At the HSE06 level, spinel CdFe2O4 (Fd-3m) shows a max. abs. magnetic moment per Fe atom (within atomic spheres) of 4.07 μB.